DFT results

InLiNa2P2 (Ibam) by r2SCAN → hull distance 28 meV/atom, cohesive energy 2.74 eV/atom, density 3.00 g cm⁻³
GaBaSi (P6_3/mmc) by r2SCAN → nearest-neighbour bond length d(Ga–Si) 2.44 Å, nearest-neighbour bond length d(Ba–Ga) 3.55 Å, nearest-neighbour bond length d(Ba–Si) 3.55 Å
IrCuF6 (P-1) by r2SCAN → Pugh's ductility index (B/G) 1.73, vl 3.38 km/s, S-wave velocity VS 1.93 km/s, average acoustic velocity 2.15 km/s, characteristic Debye temperature Θ 278 K, κL,min 0.76 W/(m K)
RhMnO4 (I4_1md) by r²SCAN+U → CIELAB lightness L* 63, CIELAB a* 1, b* value 4, C* (CIELAB color) 4
AlMnFe2 (Immm) by r2SCAN → Re(ε) at 633 nm -1.1, imaginary permittivity ε″ at 633 nm 28
Tl2ZnSnTe4 (I-42m) by r²SCAN+rVV10 → thallium 6s occupation number per atom 1.9, centre of gravity of the occupied Tl 6s states with respect to the top of the valence band -4.95 eV, thallium 6p occupation number per atom 1.1, zinc 3d occupation number per atom 10, centre of gravity of the occupied Zn 3d states with respect to the top of the valence band -6.92 eV, tin 5s occupation number per atom 1.4
Ru4CaP3 (P4/mmm) by r2SCAN → plasma frequency ωp 4.33 eV, rms Fermi velocity ⟨v_F²⟩^(1/2) 3.98 ×10⁵ m/s, ρ0 × λ 11.6 ×10⁻¹⁶ Ω m², minimum plasma frequency 3.82 eV, Drude plasma energy (maximum over directions) 4.56 eV, product of bulk resistivity and mean free path (ρ0λ) along the optimal axis 10.5 ×10⁻¹⁶ Ω m²
LaY2Ir7Cu2 (R-3m) by r2SCAN → reflectance at 450 nm 57 %, reflectance at 550 nm 62 %, reflectance at 633 nm 68 %, reflectance at 650 nm 69 %
PbTl3Sr4 (I4/mmm) by r2SCAN → plasma frequency ωp 3.80 eV, rms Fermi velocity ⟨v_F²⟩^(1/2) 6.28 ×10⁵ m/s, ρ0 × λ 23.8 ×10⁻¹⁶ Ω m², minimum plasma frequency 3.21 eV, Drude plasma energy (maximum over directions) 4.76 eV, product of bulk resistivity and mean free path (ρ0λ) along the optimal axis 17.0 ×10⁻¹⁶ Ω m²
Au2LaCaSb2 (P6_3/mmc) by r²SCAN+rVV10 → absorption cross section per particle volume (C_abs/V) for a small sphere immersed in water, 400 to 700 nm 12 μm²/μm³, absorption cross section per particle volume (C_abs/V) for a small sphere immersed in water, 700 to 1350 nm 4.1 μm²/μm³
PtSr3Ba (Cmc2_1) by r²SCAN+rVV10 → Fermi-level density of states g(EF) in the presence of SOC 0.67 per eV per atom
SnRh6Mg5 (Cmmm) by r2SCAN → spectral width of the indefinite-permittivity range 0.00 eV, mean imaginary dielectric constant ε₂ due to interband transitions at wavelengths of 800 to 2500 nm 20
MnRhAs (P4/nmm) by r2SCAN → nearest-neighbour bond length d(Rh–As) 2.38 Å, nearest-neighbour bond length d(Mn–As) 2.49 Å
Bi2Ti3Zr2 (C2/m) by r2SCAN → Fermi-level density of states g(EF) in the presence of SOC 0.44 per eV per atom
K3Sr(BO3)2 (P-3m1) by r2SCAN → principal EFG component Vzz at the Sr site -2.34 ×10²¹ V/m², strontium electric field gradient (EFG) asymmetry parameter 0.00, abs(CQ) for Sr 17.3 MHz, highest pure quadrupole resonance frequency of strontium 2.88 MHz, principal EFG component Vzz at the B site 2.69 ×10²¹ V/m², boron electric field gradient (EFG) asymmetry parameter 0.00
Ta2BaSe6 (P-31m) by r²SCAN+rVV10 → modulus of rigidity 8.3 GPa, Young's modulus 23.4 GPa, ν 0.40, density 6.09 g cm⁻³, modulus of hydrostatic compression 33.1 GPa, elastic anisotropy (universal index) 22
Co3Cu6Y3Ba6O22 (P2/m) by r²SCAN+U → mean atomic volume 13.1 Å3/atom
PaSr2K3S6 (C2/m) by r²SCAN+rVV10 → hull distance 0.0 meV/atom, cohesive energy 4.69 eV/atom, density 3.55 g cm⁻³, E_form (SOC) -2.029 eV/atom
SnAgPtPd (F-43m) by r2SCAN → Fermi-level density of states g(EF) in the presence of SOC 0.38 per eV per atom
Mo15V (Cmmm) by r2SCAN → bulk modulus B 269 GPa
PdMn2Tl3Cl9 (P-3m1) by r²SCAN+U+rVV10 shifted to the HSE06 gap → ordinary index no at 589 nm (E ⊥ c) 2.35, refractive index along the c axis at 589 nm 2.28
RhSeCl (P3m1) by r²SCAN+rVV10 → conduction-band effective mass 1.10 m0
V4AgS8 (Pm) by r²SCAN+rVV10 → bulk modulus B 55 GPa
IrLa3C4 (C2/m) by r2SCAN → modulus of rigidity 33.6 GPa, Young's modulus 90.7 GPa, ν 0.35, density 7.56 g cm⁻³, modulus of hydrostatic compression 97.6 GPa, elastic anisotropy (universal index) 5.4
Rb3InI6O18 (P-1) by r2SCAN → electron effective mass along a direction 9° from [111] 0.59 m0, electron effective mass along a direction 15° from [10−1] 0.80 m0, electron effective mass along a direction 2° from [1−10] 2.0 m0
K4Ag3O6 (C2/m) by r2SCAN → ⟨V_Bader⟩(K) 20.5 Å³, ⟨V_Bader⟩(Ag) 19.6 Å³, ⟨V_Bader⟩(O) 16.7 Å³
HgGdRbSe3 (Cmcm) by HSE06 → calculated bandgap 2.24 eV
Al2PtPd2IrTi2 (P-4m2) by r2SCAN → imaginary part of the interband dielectric function at 3 eV 12, imaginary part of the interband dielectric function at 5 eV 10
Na2PmYTe4 (P2/m) by r²SCAN+rVV10 shifted to the HSE06 gap → refractive index extrapolated to infinite wavelength 2.63, ε_inf 6.91, n(589 nm) 3.00, static electronic birefringence 0.169, optical birefringence at 589 nm 0.319, direct-transition absorption onset at α = 1 × 10⁴ cm⁻¹ 2.74 eV
TlSb (thallium antimonide) (C2/m) by r²SCAN+rVV10 → ⟨V_Bader⟩(Tl) 30.1 Å³, ⟨V_Bader⟩(Sb) 32.9 Å³
K2CdFeO4 (I-4) by HSE06 → magnitude of the largest Fe magnetic moment within atomic spheres 3.06 μ_B, magnitude of the largest O magnetic moment within atomic spheres 0.11 μ_B
BiPdSb (Pmn2_1) by r²SCAN+rVV10 → CIELAB lightness L* 85, CIELAB a* 0.00, b* value 0.00, C* (CIELAB color) 1